transition-state theory on optB88-vdW//r2SCAN+rVV10 (no better than guessing on published processes) gives the initial uptake of (2,4-dimethylpentadienyl)(ethylcyclopentadienyl)ruthenium after the inhibitor trimethoxy(propyl)silane (100 Pa; a full layer wherever it stays) on clean TiN(100) vs. amorphous Si₃N₄ (4.3 NH₂/nm², 4.3 NH/nm²) (precursor at 10 Pa) (remark: r2SCAN+rVV10 missed its lab check on sticking probabilities; first steps on ideal surfaces, not a film's selectivity; one patch of a glass that a learned potential made; the limits are for a further step that takes 1 s or no time; the slab has a lower form; this approach missed its lab check on selectivity) a lower-bound log₁₀ uptake-rate ratio, TiN(100)/Si₃N₄, at 150 °C of -28.1, a lower-bound log₁₀ uptake-rate ratio, TiN(100)/Si₃N₄, at 250 °C of 4.9, a lower-bound log₁₀ uptake-rate ratio, TiN(100)/Si₃N₄, at 350 °C of 1.1, an upper limit of log10 of the uptake rate on TiN(100) over that on Si₃N₄ at 150 °C of -20.1, an upper limit of log10 of the uptake rate on TiN(100) over that on Si₃N₄ at 250 °C of 6.7 and an upper limit of log10 of the uptake rate on TiN(100) over that on Si₃N₄ at 350 °C of 4.6.